Simulation summary

| Crystal | Symmetry | Theory | Calculated minimum direct band gap (G0W0+SOC) [eV] | Calculated G0W0+SOC direct–fundamental gap difference [eV] |
|---|---|---|---|---|
| ordered Cd0.5Zn0.5Te | I-42d, No. 122 | G₀W₀@r2SCAN (with r2SCAN's spin-orbit coupling added) | 1.79 | 0.00 |
| ZnTc2O8 | P-3m1, No. 164 | G₀W₀@r2SCAN (with r2SCAN's spin-orbit coupling added) | 5.83 | 0.04 |
| Ba8AuSb5 | I-4, No. 82 | G₀W₀@r2SCAN (with r2SCAN's spin-orbit coupling added) | 1.19 | 0.17 |
| CdBe2Te3 | Fdd2 | G₀W₀@r2SCAN (with r2SCAN's spin-orbit coupling added) | 2.85 | 0.00 |
| rock-salt CsI | - | G₀W₀@r2SCAN (with r2SCAN's spin-orbit coupling added) | 6.20 | 0.00 |
| AgIn4AlSe8 | P-42m | G₀W₀@r2SCAN (with r2SCAN's spin-orbit coupling added) | 1.62 | 0.07 |
| Mg2CdZn2Te5 | C2 | G₀W₀@r2SCAN (with r2SCAN's spin-orbit coupling added) | 2.68 | 0.00 |
| W(N3)6 | P-3, No. 147 | G₀W₀@r2SCAN (with r2SCAN's spin-orbit coupling added) | 3.50 | 0.02 |
| (NH4)2C4O6N8·2H2O | P-1 | G₀W₀@r2SCAN | 4.84 | 0.26 |
| Ga5Sb3Te3 | Pmm2 | G₀W₀@r2SCAN (with r2SCAN's spin-orbit coupling added) | 0.95 | 0.10 |